[hybrid DFT (HSE06)] monoclinic CoInCl6 in C2: calculated Eg (direct) = 3.63 eV, calculated Eg (with SOC) = 3.44 eV
[DFT (r2SCAN)] NH4ZnBP2O8 in P-1: C24 = -4.0 GPa, C25 = 2.1 GPa, C26 = 0.6 GPa, C34 = -5.1 GPa, C35 = -7.1 GPa, C36 = 4.0 GPa